- Ba1 O5 Ti2 (Cmcm, #63): DFT (r2SCAN) net magnetic moment 0.0 μB per atom
- Ga1 Se3 Tl1 (P2₁/c, #14): r2SCAN+rVV10 net magnetic moment 0.0 μB per atom
- MgCd2Te3 (Imm2): DFT (r2SCAN) net magnetic moment 0.0 μB per atom
- La5 Na1 Te8 (I4̄, #82): hybrid DFT (HSE06) net magnetic moment 0.0 μB per atom